- CsCa2O6I in R3, no. 146: DFT-PBEsol incompressibility 72 GPa
- Na2SnCl4 in Cmmm: DFT-PBEsol incompressibility 15 GPa
- CoCu2 in I4/mmm, no. 139: SevenNet-l3i5 (machine-learned potential) incompressibility 188 GPa
- Nb2Mo2O11 in R-3m: rVV10 incompressibility 49 GPa
- LaMn3Ge2 in P63/mmc: DFT-r2SCAN (remark: doubtful) incompressibility 65 GPa
- Mg2AgInS4 in Cm, no. 8: DFT-r2SCAN incompressibility 56 GPa
- BaBePH in P3m1, no. 156: DFT-HSE06 incompressibility 62 GPa
- Fe5Pt4Ni in Pmmm, no. 47: DFT-PBEsol incompressibility 228 GPa
- Ta3Nb3In2 in I4mm: DFT-PBEsol incompressibility 163 GPa
- Sc4AsSe4 in I4/m: DFT-PBEsol incompressibility 68 GPa
- Rh2NiInB in P4/mmm, no. 123: DFT-PBEsol incompressibility 210 GPa
- Cu6Ru6Nb3Ir in P3m1, no. 156: PET-OMat-S (machine-learned potential) incompressibility 195 GPa
- Cs2BaSrTe2F2 in P4mm: vdW-DF3-opt2 incompressibility 27 GPa
- Ta2NbP in Cmcm, no. 63: DFT-PBEsol incompressibility 226 GPa
- LaNb2O6 in C2/m: DFT-PBEsol incompressibility 134 GPa
- Sc4Ru3Co in I4/mmm, no. 139: SevenNet-0 (machine-learned potential) incompressibility 153 GPa
- Hf3Zr2Mn in Cmmm, no. 65: MACE-MPA-0 (machine-learned potential) incompressibility 110 GPa
- NbCo2Ni in R-3m, no. 166: DFT-PBEsol incompressibility 245 GPa
- KICl2 in P63/mmc: SevenNet-0 (machine-learned potential) (remark: doubtful: it relaxed to a cell whose proportions differ from the given one's by over 8%) incompressibility 10 GPa
- MgY4Te5 in I4/m: DFT-PBEsol incompressibility 62 GPa
- YNbN2O in Ima2, no. 46: DFT-PBEsol incompressibility 200 GPa
- CsKZn2As2 in P-3m1, no. 164: DFT-PBEsol incompressibility 34 GPa
- BaSrNiPtPb6 in Amm2, no. 38: DFT-PBEsol incompressibility 56 GPa
- Pt3Au in Pm-3m: MACE-MPA-0 (machine-learned potential) incompressibility 209 GPa
- La2Pd2Sn in P4/mbm, no. 127: SevenNet-l3i5 (machine-learned potential) incompressibility 71 GPa
- Co4Ni2Al9 in R3: PET-OMat-S (machine-learned potential) incompressibility 134 GPa
- CoNiInSb in Pmma, no. 51: SevenNet-0 (machine-learned potential) incompressibility 117 GPa
- MnCr3Pt12 in Im-3m: DFT (LDA) incompressibility 282 GPa
- Rb2MgHF3 in Immm: SevenNet-0 (machine-learned potential) incompressibility 32 GPa
- RbVN2 in Fd-3m, no. 227: DFT-PBEsol incompressibility 111 GPa
- CuBSSe in I2_12_12_1, no. 24: DFT-PBEsol incompressibility 114 GPa
- CdGaAsSe in R3m, no. 160: DFT-PBEsol incompressibility 59 GPa